With DFT (r2SCAN), we obtain for SrTiO3 [P21/m] an electron mass (along b) of 4.4 m_e, an electron mass (at 10° from a) of 7.6 m_e and an electron mass (at 10° from the normal to the ab plane) of 18 m_e. Experiment gives SrTiO3 (phase not stated) an electron mass of 5.1 m_e (7.5e+19 carriers per cm³, 4.2 K, density-of-states, all ellipsoids, n-type hydrogen-reduced, magnetic susceptibility).
With r2SCAN+rVV10, we obtain for (N2H6)(C2O2N8) [P-1] an electron mass (along a) of 1.4 m_e, an electron mass (at 3° from the normal to the ab plane) of 18 m_e and an electron mass (at 12° from the normal to the ac plane) of 41 m_e.
With DFT (r2SCAN), we obtain for Sc2NiPdSb2 [Pm] an electron mass (at 22° from the normal to the bc plane) of 0.59 m_e, an electron mass (along b) of 1.1 m_e and an electron mass (at 3° from [10−1]) of 1.2 m_e.
Calculations on AgVTeO6 [P-31c] with DFT (r2SCAN) yield an electron mass (in the ab plane) of 0.64 m_e and an electron mass (along c) of 8.9 m_e.
With DFT (r2SCAN), we obtain for K2ZrF6 [C2/c] an electron mass (along c) of 3.2 m_e.
Calculations on Ba3Sn2MoO9 [C2/m] with r2SCAN+U yield an electron mass (along b) of 1.1 m_e and an electron mass (at 18° from the normal to the ab plane) of 43 m_e.
Calculations on AcRuO4Cl [C2/m] with DFT (r2SCAN) yield an electron mass (along c) of 4.7 m_e and an electron mass (along b) of 25 m_e.
Calculations on Tl4Mo5O17 [P-1] with DFT (r2SCAN) yield an electron mass (at 11° from [01−1]) of 7.7 m_e and an electron mass (at 12° from the normal to the bc plane) of 16 m_e.
With DFT (r2SCAN), we obtain for YTaO4 [P21/c] an electron mass (normal to the ab plane) of 0.80 m_e, an electron mass (along b) of 2.8 m_e and an electron mass (along a) of 5.2 m_e.
Calculations on KTaS4 [C2/c] with r2SCAN+rVV10 yield an electron mass (at 2° from c) of 0.28 m_e, an electron mass (at 2° from the normal to the bc plane) of 0.89 m_e and an electron mass (along b) of 1.1 m_e.
Calculations on Zn2Te3O7(TeO3) [Pnma] with DFT (r2SCAN) yield an electron mass (along b) of 1.0 m_e, an electron mass (along a) of 1.3 m_e and an electron mass (along c) of 7.9 m_e.
Calculations on GaGeO3 [P-31m] with DFT (r2SCAN) yield an electron mass (in the ab plane) of 0.34 m_e and an electron mass (along c) of 0.24 m_e.